DFT results

crystal & system & method & remark & result \\
\hline
amorphous HfO₂ with 6.7 OH/nm² & reaction CH3O3S* + H* → MeSO3H at a full inhibitor layer of methanesulfonic acid (bound by MeSO3H + OH* → CH3SO3* + H2O; 4.2 per nm²), 1.19 nm² periodic slab model & transition-state theory on rev-vdW-DF2//r2SCAN+rVV10 & r2SCAN+rVV10 missed its lab check on layers' densities and losses; a higher saddle may lie on the way; one patch of a glass that a learned potential made & Arrhenius activation energy of the forward reaction (250 °C) 1.15 eV; log10 of the rate constant of the forward reaction in s⁻¹ (250 °C) 2.9 \\
amorphous Al2O3 with 7.2 OH per nm² & reaction C4H11O3Si* + H* → Si(nBu)(OH)3 at a full inhibitor layer of butyltrihydroxysilane (bound by Si(nBu)(OH)3 + OH* → SiC4H11O3* + H2O; 3.6 per nm²), 1.11 nm² cell & transition-state theory on optB88-vdW//r2SCAN+rVV10 & r2SCAN+rVV10 missed its lab check on layers' densities and losses; one patch of a glass that a learned potential made; the slab has a lower form; with estimated vibrations & Arrhenius activation energy of the forward reaction (250 °C) 0.89 eV; log10 of the rate constant of the forward reaction in s⁻¹ (250 °C) 4.3; log10 of the reverse rate constant in s⁻¹ (250 °C) 12.2; Arrhenius activation energy of desorption of the gaseous product (250 °C) 2.16 eV; log10 of the rate constant of desorption of the gaseous product in s⁻¹ (250 °C) -1.1 \\
amorphous SiO₂ with 4.1 OH/nm² & reaction C4H12NOSi* + H* → C4H13NOSi at a full inhibitor layer of bis(dimethylamino)dimethylsilane (bound by SiMe2(NMe2)2 + H* → SiC4H12N* + C2H7N; 2.1 per nm²), 1.45 nm² periodic slab model & transition-state theory on ωB97M-V//r2SCAN+rVV10 & r2SCAN+rVV10 missed its lab check on layers' densities and losses; a lower path may exist; one patch of a glass that a learned potential made; the products lie above the transition state; the slab has a lower form & Arrhenius activation energy of the forward reaction (250 °C) 1.70 eV; log10 of the rate constant of the forward reaction in s⁻¹ (250 °C) -3.5 \\